Computed values

Q: What does r²SCAN + SOC give for C35H33NO4S (P1)?
A: The r2SCAN Eg w/ SOC is 2.95 eV.

Task: estimate the r²SCAN + SOC result for Na2PbCl6 (sodium hexachloroplumbate) (R-3).
Answer: r2SCAN Eg w/ SOC 2.13 eV

Task: estimate the r²SCAN + SOC result for Rb2TeCl4F2 (C2/m).
Answer: r2SCAN Eg w/ SOC 2.88 eV

Q: What does r²SCAN + SOC give for RbGaSiO4 (P31c)?
A: The r2SCAN Eg w/ SOC is 4.70 eV.